Calculated properties

TaSi<sub>4</sub>C<sub>5</sub> [R3m, rhombohedral] by PBE => enthalpy of formation -0.11 eV per atom
Ba<sub>2</sub>CrO<sub>3</sub>F [P4/nmm, tetragonal] by PBE+U => enthalpy of formation -3.05 eV per atom
MoO<sub>2</sub> [Fm-3m, cubic] by PBE => enthalpy of formation -1.68 eV per atom [measured: MoO2 (P21/c): formation enthalpy = -588.9 kJ/mol (298 K)]
Sc<sub>2</sub>HgSe<sub>2</sub>Te<sub>2</sub> [R3m, rhombohedral] by LDA => enthalpy of formation -0.87 eV per atom
SnGeSSe, sheet by PBE (remark: doubtful: it includes the strain energy of another functional's geometry) => enthalpy of formation -0.27 eV per atom
CdSnTe2 [P4mm] by MACE-MPA-0 (machine-learned potential) (remark: doubtful: it includes the strain energy of another functional's geometry) => enthalpy of formation -0.08 eV per atom
Mg<sub>4</sub>As<sub>2</sub>S [P-6m2, hexagonal], P-6m2-ordered, unlike-pair fraction 50% by PW91 => enthalpy of formation -0.60 eV per atom
Na<sub>2</sub>BiSbO<sub>6</sub> [R3, rhombohedral] by r2SCAN (remark: doubtful: it includes the strain energy of another functional's geometry) => enthalpy of formation -1.49 eV per atom
Sr2HfTiO6 [Pmm2] by LDA (remark: doubtful: it includes the strain energy of another functional's geometry) => enthalpy of formation -3.64 eV per atom
AgHgSbS<sub>3</sub> [Cc, monoclinic] by PET-OMAD-S (machine-learned potential) => enthalpy of formation -0.19 eV per atom
SnSrHf<sub>2</sub>O<sub>6</sub> [P4/mmm, tetragonal] by MACE-MPA-0 (machine-learned potential) => enthalpy of formation -3.05 eV per atom
LaSc<sub>2</sub>RuO<sub>6</sub> [R3, rhombohedral] by PBEsol => enthalpy of formation -2.75 eV per atom